Calculations on scandium calcium tantalum oxide (ScCa$_{2}$TaO$_{6}$) in Pmm2, #25 with r2SCAN+rVV10 yield a calculated smallest direct gap of 3.376 eV. With PET-OMat-S (machine-learned potential), we obtain for Hf$_{4}$SiN$_{3}$ in P6$_{3}$/mmc, #194 a formation energy of -1.48 eV/atom. Calculations on the Al-W-Mo compound AlW$_{2}$Mo$_{3}$ in Pm, #6 (-1% biaxial strain in the (100) plane) with PET-MAD-S 1.6 (machine-learned potential) yield an energy relative to the unstrained cell of 3.980 meV/atom and a mean in-plane stress, positive in tension of -4.040 GPa. Calculations on NbSSe in P-6m2 (P-6m2 order with 30% unlike pairs) with PBE+D3(BJ) (remark: doubtful) yield a density of states within about 0.4 eV of the Fermi level of 0.707 states/eV per atom. Calculations on B2 MnAu (+3% biaxial strain in the (111) plane) with DFT (PBE) yield a volume of 17.2 Å³/atom. With r2SCAN meta-GGA, we obtain for orthorhombic Ca$_{2}$Si (+3.6% shear strain between [100] and [010]) a calculated band gap of 0.53 eV. When unstrained Ca2Si (Pnma) is measured, the band gap is 0.9 eV (298 K). With PBEsol+U, we obtain for cobalt iron fluoride (CoFeF$_{4}$) in Cmmm, #65 a net magnetic moment of 0.17 μB/atom. Calculations on ordered W$_{0.5}$Mo$_{0.5}$O$_{3}$ in P4cc, #103 (-2.25% biaxial strain in the (001) plane, other dimensions held) with DFT (PBEsol) (remark: doubtful) yield a hole mass (harmonic mean over directions) of 1.126 m_e. Calculations on Tl4Ga4S3Se5 in P3m1 (+2% biaxial strain in the (0001) plane, other dimensions held) with PBE+D3(BJ) yield a mean distance to the nearest neighbour of 2.578 Å, a shortest distance from Se to its first shell of neighbours of 2.537 Å and a longest distance from Se to its first shell of neighbours of 2.696 Å. Calculations on lithium tantalum niobium oxide (Li$_{2}$TaNbO$_{6}$) in R$\bar{3}$, #148 (at 7.5 GPa) with HSE06@PBE yield a calculated smallest direct gap of 4.955 eV. Calculations on SiPdGe in P4/nmm with MACE-MPA-0 (machine-learned potential) yield a volume of 16.7 Å³/atom. Calculations on ordered InP$_{0.5}$As$_{0.5}$ in Pmn2$_{1}$, #31 with MACE-MPA-0+D3(BJ) (machine-learned potential) yield an energy relative to the I-42d order of 5.878 meV/atom. With SevenNet-0 (machine-learned potential), we obtain for TaNbVN3 in P3m1 (+1.2% biaxial strain in the (0001) plane) a volume of 10.7 Å³/atom. With DFT-LDA, we obtain for GeZrO$_{3}$ in I4/m, #87 a hole mass (harmonic mean over directions) of 1.585 m_e. With PET-OMAD-S (machine-learned potential), we obtain for ordered Hf$_{0.5}$Zr$_{0.5}$N in C2/m, #12 (remark: without LO-TO splitting) a highest zone-center phonon frequency of 503 cm-1. Calculations on the Ag-In-Sn compound Ag$_{9}$InSn$_{2}$ in P$\bar{6}$m2, #187 (+1.2% biaxial strain in the (11-20) plane) with PET-OMat-S (machine-learned potential) yield a volume of 20.0 Å³/atom.